{"formula": "Ca₃Hf₅C₅O₃", "sg": "P4/mmm", "xc": "GGA-PBEsol", "magnetization M [μB per atom]": 0.0}